[GGA-PBE] γ-TaNO, strained +0.75% in shear between [001] and [010]: average nearest-neighbor distance ⟨d_NN⟩ = 1.957 Å, minimum first-shell coordination distance d_min of N = 1.921 Å, longest N–X distance (X = first-shell neighbor) = 2.224 Å
[GGA-PBEsol] SnZrPb2O6 (P4/mmm, #123), with the lattice vectors of Pb2RuSnO6: average nearest-neighbor distance ⟨d_NN⟩ = 2.154 Å, mean Zr-site bond distance (CN = 6) = 2.010 Å
[GGA-PBE] AlNiFeRu (F-43m, #216), uniaxial strain ∥ [111]: +1.6%, transverse dimensions constant: average nearest-neighbor distance ⟨d_NN⟩ = 2.550 Å, minimum first-shell coordination distance d_min of Al = 2.548 Å, longest Al–X distance (X = first-shell neighbor) = 2.595 Å
[GGA-PBE] Ba3ZrTi2O9 (Amm2), +3% biaxial strain in the (100) plane, other dimensions held: average nearest-neighbor distance ⟨d_NN⟩ = 2.117 Å, minimum first-shell coordination distance d_min of Ba = 2.791 Å, longest Ba–X distance (X = first-shell neighbor) = 3.349 Å
[PBE+D3(BJ)] alpha-SnO, under biaxial strain of -2.25% in the (001) plane, other dimensions fixed: average nearest-neighbor distance ⟨d_NN⟩ = 2.219 Å, minimum first-shell coordination distance d_min of Sn = 2.219 Å, longest Sn–X distance (X = first-shell neighbor) = 2.219 Å
[GGA-PBEsol] Bi2PdPtSc2 (R3m, #160), with the lattice vectors of Y2PtPdBi2: average nearest-neighbor distance ⟨d_NN⟩ = 2.856 Å, mean Sc-site bond distance (CN = 4) = 2.874 Å
[GGA-PBEsol] Ga2NbMn (P21, #4), with the lattice vectors of MnNbSi2: average nearest-neighbor distance ⟨d_NN⟩ = 2.462 Å, mean first-shell distance at the Ga site = 2.748 Å
[GGA-PBE] SrEuO2 (P2/m, #10), uniaxial strain ∥ [001]: +3.6%, transverse dimensions constant: average nearest-neighbor distance ⟨d_NN⟩ = 2.574 Å, minimum first-shell coordination distance d_min of O = 2.555 Å, longest O–X distance (X = first-shell neighbor) = 2.640 Å
[DFT-LDA] Al3CuEr2 (R-3m, #166), uniaxial strain ∥ [0001]: +1.6%, transverse dimensions constant: average nearest-neighbor distance ⟨d_NN⟩ = 2.814 Å, minimum first-shell coordination distance d_min of Cu = 2.657 Å, longest Cu–X distance (X = first-shell neighbor) = 2.657 Å
[r²SCAN] TaN (I41md, #109), under biaxial strain of +2% in the (001) plane, other dimensions fixed: average nearest-neighbor distance ⟨d_NN⟩ = 2.256 Å, minimum first-shell coordination distance d_min of N = 2.256 Å, longest N–X distance (X = first-shell neighbor) = 2.277 Å
[GGA-PBE] ordered Al0.5In0.5N (P4/nmm, #129), with the lattice vectors of ScInN2: average nearest-neighbor distance ⟨d_NN⟩ = 2.050 Å, mean Al-site bond distance (CN = 6) = 2.209 Å
[GGA-PBE] ReMo2S3Se3, nanosheet, -2% equibiaxial in-plane strain: average nearest-neighbor distance ⟨d_NN⟩ = 2.434 Å, z_max − z_min of the atomic positions = 3.501 Å, minimum first-shell coordination distance d_min of Re = 2.396 Å, longest Re–X distance (X = first-shell neighbor) = 2.540 Å
[r2SCAN+D3(BJ)] AgNO2 (Imm2, #44), uniaxial strain ∥ [100]: +2.4%, transverse dimensions constant: average nearest-neighbor distance ⟨d_NN⟩ = 1.502 Å
[GGA-PBEsol] BiScSe2Te, sheet: average nearest-neighbor distance ⟨d_NN⟩ = 2.783 Å, z_max − z_min of the atomic positions = 6.819 Å, a-axis lattice constant = 4.072 Å, mean Sc-site bond distance (CN = 6) = 2.825 Å
[GGA-PBE] NbZr2Sr3O9 (P-3m1, #164), uniaxial strain ∥ [11-20]: +2.25%, transverse dimensions constant (remark: doubtful: the cell may not be fully relaxed): average nearest-neighbor distance ⟨d_NN⟩ = 2.222 Å, minimum first-shell coordination distance d_min of Sr = 2.890 Å, longest Sr–X distance (X = first-shell neighbor) = 2.993 Å
[GGA-PBEsol] Pt2GeSi (Pmn21), +2.4% shear strain between [001] and [100]: average nearest-neighbor distance ⟨d_NN⟩ = 2.461 Å, minimum first-shell coordination distance d_min of Pt = 2.424 Å, longest Pt–X distance (X = first-shell neighbor) = 3.054 Å
[PBE+D3(BJ)] MoNbS4 (P-6m2, #187), uniaxial strain ∥ [1-100]: +1%, transverse dimensions constant: average nearest-neighbor distance ⟨d_NN⟩ = 2.433 Å, minimum first-shell coordination distance d_min of S = 2.415 Å, longest S–X distance (X = first-shell neighbor) = 2.456 Å
[GGA-PBEsol] Ga2InAlS6 (R3, #146), strained +5.4% in shear between [0001] and [1-100]: average nearest-neighbor distance ⟨d_NN⟩ = 2.383 Å, minimum first-shell coordination distance d_min of Ga = 2.351 Å, longest Ga–X distance (X = first-shell neighbor) = 2.732 Å
[r²SCAN] FeRbF4 (P4/mmm, #123), under biaxial strain of +3% in the (001) plane, other dimensions fixed: average nearest-neighbor distance ⟨d_NN⟩ = 2.123 Å, minimum first-shell coordination distance d_min of Rb = 3.126 Å, longest Rb–X distance (X = first-shell neighbor) = 3.126 Å
[r²SCAN] ordered W0.4Mo0.6 (C2/m, #12), uniaxial strain ∥ [001]: +2%, transverse dimensions constant: average nearest-neighbor distance ⟨d_NN⟩ = 2.743 Å, minimum first-shell coordination distance d_min of Mo = 2.742 Å, longest Mo–X distance (X = first-shell neighbor) = 2.796 Å
[GGA-PBEsol] GaIn2Te3, nanosheet, with the lattice vectors of In2GaSe3: average nearest-neighbor distance ⟨d_NN⟩ = 2.652 Å, z_max − z_min of the atomic positions = 6.163 Å, mean Te-site bond distance (CN = 3) = 2.719 Å
[GGA-PBEsol] Al2CoNb (P4/mmm, #123), strained +1.5% in shear between [110] and [001]: average nearest-neighbor distance ⟨d_NN⟩ = 2.695 Å, minimum first-shell coordination distance d_min of Al = 2.695 Å, longest Al–X distance (X = first-shell neighbor) = 2.724 Å
[GGA-PBE] WHfO5 (Pc, #7), strained +3% in shear between [010] and [100]: average nearest-neighbor distance ⟨d_NN⟩ = 1.891 Å, minimum first-shell coordination distance d_min of W = 1.790 Å, longest W–X distance (X = first-shell neighbor) = 2.109 Å
[rev-vdW-DF2] ScBN2 (P3m1), on the lattice of AlBN2: average nearest-neighbor distance ⟨d_NN⟩ = 1.753 Å, mean first-shell distance at the Sc site = 1.929 Å
[DFT-LDA] HfSi3O8 (C2/m), on the lattice of GeSi3O8: average nearest-neighbor distance ⟨d_NN⟩ = 1.752 Å, mean Hf-site bond distance (CN = 6) = 1.968 Å
[GGA-PBEsol] MoN (P63/mmc, #194), under biaxial strain of +1.6% in the (0001) plane, other dimensions fixed: average nearest-neighbor distance ⟨d_NN⟩ = 2.166 Å, minimum first-shell coordination distance d_min of N = 2.151 Å, longest N–X distance (X = first-shell neighbor) = 2.210 Å
[GGA-PBE] CuLi3B4C4 (P2/m, #10), uniaxial strain ∥ [001]: +3%, transverse dimensions constant: average nearest-neighbor distance ⟨d_NN⟩ = 1.812 Å, minimum first-shell coordination distance d_min of B = 1.588 Å, longest B–X distance (X = first-shell neighbor) = 1.601 Å
[rev-vdW-DF2] Sn4S2SeTe (Pm), on the lattice of Ge4S2SeTe: average nearest-neighbor distance ⟨d_NN⟩ = 2.685 Å, mean Sn-site bond distance (CN = 3) = 2.727 Å
[r²SCAN] anti-K2NiF4-type Sr4Sb2O, with the lattice vectors of Sr4Bi2O: average nearest-neighbor distance ⟨d_NN⟩ = 2.896 Å, mean Sb-site bond distance (CN = 9) = 3.527 Å
[GGA-PBE] ZrHfH2 (Pmm2), on the lattice of ZrTiH2: average nearest-neighbor distance ⟨d_NN⟩ = 1.955 Å, mean Hf-site bond distance (CN = 4) = 1.946 Å
[GGA-PBEsol] TiHfSr2O6 (I4/m, #87), under biaxial strain of +3% in the (110) plane, other dimensions fixed: average nearest-neighbor distance ⟨d_NN⟩ = 2.134 Å, minimum first-shell coordination distance d_min of Sr = 2.666 Å, longest Sr–X distance (X = first-shell neighbor) = 3.160 Å
[GGA-PBE] ordered Hg0.5Zn0.5Te (P-4m2, #115), uniaxial strain ∥ [001]: -4.5%, transverse dimensions constant: average nearest-neighbor distance ⟨d_NN⟩ = 2.693 Å, minimum first-shell coordination distance d_min of Te = 2.653 Å, longest Te–X distance (X = first-shell neighbor) = 2.812 Å